Calculated properties

| formula | symmetry | case | experimental value | functional | remark | result |
|---|---|---|---|---|---|---|
| Al<sub>2</sub>In<sub>3</sub>As<sub>2</sub>Sb<sub>3</sub> | Imm2 | -2% uniaxial strain along [001] | - | DFT-PBE | - | atomic volume 31 Å3/atom |
| Al<sub>3</sub>Ga<sub>2</sub>InN<sub>6</sub> | Cm | - | - | PBE+D3 | doubtful | orientationally averaged effective hole mass (harmonic average) 0.696 m_e |
| Al3GaSb2As2 | Cmm2 | +3.6% biaxial strain in the (001) plane, other dimensions held | - | DFT (LDA) | - | strain energy per atom 27.32 meV atom⁻¹; mean in-plane stress (negative in compression) 4.468 GPa |
| Ga<sub>2</sub>Zn<sub>3</sub>Ag<sub>3</sub> | P-6m2 | - | - | MACE-MPA-0 (machine-learned potential) | - | formation energy 0.0 eV atom⁻¹ |
| Sn<sub>2</sub>ReMoS<sub>8</sub> | Pmm2 | +0.5% uniaxial strain along [001] | - | LAK | - | DOS within ~0.4 eV of E<sub>F</sub> 0.252 states/eV per atom |
| SnSi3Ge4 | Amm2 | -2.4% biaxial strain in the (010) plane | - | GFN1-xTB (tight binding) | - | atomic volume 23 Å3/atom |
| Sn<sub>2</sub>CuAu | P3m1 | -2.4% biaxial strain in the (0001) plane | - | DFT-PBE | - | theoretical band-gap energy 0.0 eV |
| Cu<sub>2</sub>La<sub>2</sub>CaO<sub>6</sub> | I4/mmm | - | - | SevenNet-0 (machine-learned potential) | - | formation energy -2.3 eV atom⁻¹ |
| L12 titanium trialuminide | Pm-3m | - | - | DFT-PBE | - | atomic volume 16 Å3/atom |
| Zr<sub>2</sub>Pb<sub>4</sub>Sb<sub>2</sub>O<sub>13</sub> | Imm2 | -3.6% uniaxial strain along [100] | - | DFT-PBEsol | - | electron band mass 0.34 m_e |
| Mg4Se3S | P-43m | - | - | PBE+D3(BJ)+U | - | theoretical E<sub>g</sub>^dir 2.803 eV |
| GaIn<sub>2</sub>NAs<sub>2</sub> | P3m1 | - | - | PET-OMat-S (machine-learned potential) | - | formation energy -0.1 eV atom⁻¹ |
| Zn<sub>2</sub>Cd<sub>2</sub>MgO<sub>5</sub> | C2/m | - | - | MACE-MPA-0 (machine-learned potential) | - | atomic volume 12 Å3/atom |
| Co<sub>2</sub>CdMgO<sub>4</sub> | R3m | - | - | vdW-DF-C09 | - | magnetic moment 0.7 μB per atom |
| Cd<sub>2</sub>RbAsSe | I-4m2 | - | - | MACE-MPA-0 (machine-learned potential) | without LO-TO splitting | ω<sub>max</sub>(Γ) 179 cm-1 |
| ordered Si<sub>0.25</sub>Ge<sub>0.75</sub>C | P-43m | -3% biaxial strain in the (111) plane | - | DFT (LDA) | - | strain energy per atom 36.91 meV atom⁻¹; mean in-plane stress (negative in compression) -18.18 GPa |
| ordered Rb<sub>0.5</sub>K<sub>0.5</sub>Cl | P4/mmm | - | - | DFT-PBE | - | ε(0) 10 |
| TaMo3CN | Cm | +2.25% biaxial strain in the (001) plane, other dimensions held | - | DFT (r2SCAN) | - | average nearest-neighbor distance ⟨d<sub>NN</sub>⟩ 2.132 Å; shortest center-to-vertex distance in the C coordination polyhedron 2.135 Å; maximum distance from C to its first-shell neighbors 2.194 Å |
| tungsten disulfide | - | sheet, +2% biaxial strain in its plane | - | hybrid DFT (HSE06) | - | theoretical band-gap energy 1.9 eV |
| ordered Mg<sub>0.2</sub>Zn<sub>0.8</sub>S | R3m | +1.5% biaxial strain in the (0001) plane | - | DFT-PBE | - | theoretical E<sub>g</sub>^dir 2.077 eV |
| wurtzite aluminum antimonide | - | - | AlSb (F-43m): smallest direct gap 2.22 eV (300 K, optical) | GLLB-SC | - | theoretical E<sub>g</sub>^dir 1.824 eV |
| SnMgO<sub>2</sub> | P2<sub>1</sub>/m | +1% uniaxial strain along [010] | - | DFT-PBEsol | - | theoretical band-gap energy 1.8 eV |
| TiSiC2 | P63mc | - | - | DFT-PBE | without LO-TO splitting | ω<sub>max</sub>(Γ) 782 cm-1 |
| BaMoP2O8 | C2/m | -2% uniaxial strain along [001] | - | DFT-PBEsol | - | magnetic moment 0.2 μB per atom |
| ZnSiN2 | P3m1 | - | - | DFT (LDA) | doubtful | ε(0) 10 |
| Bi<sub>2</sub>Zn<sub>4</sub>Na | R-3m | - | - | DFT-PBEsol | - | calculated density 7.398 g/cm3; average nearest-neighbor distance ⟨d<sub>NN</sub>⟩ 2.768 Å; lattice parameter a 4.818 Å; unit-cell parameter c 23.53 Å; average distance from the Zn site to its first coordination shell 3.003 Å |
| L12 PdAu3 | Pm-3m | - | - | DFT-PBE | - | calculated density 16.60 g/cm3; average nearest-neighbor distance ⟨d<sub>NN</sub>⟩ 2.911 Å; lattice parameter a 4.117 Å; mean Au-site bond distance (CN = 12) 2.911 Å |
| ordered Mg<sub>0.2</sub>Zn<sub>0.8</sub>O | R3m | - | - | PBE+D3(BJ) | - | atomic volume 12 Å3/atom |
| MoW<sub>2</sub>Nb | Pmmm | - | - | DFT-PBE | doubtful: it includes the strain energy of another functional's geometry | formation energy -0.1 eV atom⁻¹ |
| ZrSn3S8 | R-3m | +0.8% uniaxial strain along [0001] | - | DFT-PBE | - | electron band mass 0.48 m_e |
| Al<sub>2</sub>In<sub>5</sub>P<sub>4</sub>As<sub>3</sub> | R3m | - | - | DFT-PBE | - | atomic volume 26 Å3/atom |
| Pd | Fm-3m | - | shear modulus 43 GPa (polycrystal, 298 K, coarse-grained, ultrasonic), Young's modulus 121 GPa (fcc, 293 K, dynamic), C11 234 GPa, C12 175.2 GPa (280 K) | DFT (LDA) | - | DOS within ~0.2 eV of E<sub>F</sub> 2.071 states/eV per atom; average v<sub>F</sub> 3.080 10⁵ m/s; G<sub>Hill</sub> 58.97 GPa; Young's modulus (Voigt–Reuss–Hill average) 162.8 GPa; elastic stiffness coefficient c<sub>11</sub> 270.4 GPa; elastic stiffness coefficient c<sub>12</sub> 204.5 GPa |